| formula | space group | case | theory | result |
|---|---|---|---|---|
| Cu2 Ni15 Y2 | R-3m | (11-20) facet | r2SCAN | surface energy γ 2.1 J/m2 |
| Ca2 Ni3 Si2 | Pmma | - | r2SCAN | magnetic moment per atom 0.0 Bohr magnetons per atom |
| TaGe | P213 | (201) surface | r2SCAN | work function φ 4.3 eV |
| O16 Sn7 Ta1 | C2 | - | r2SCANh | mass per unit volume 7.35 g cm⁻³; E_hull (compound itself excluded from the hull) 67 meV atom⁻¹ |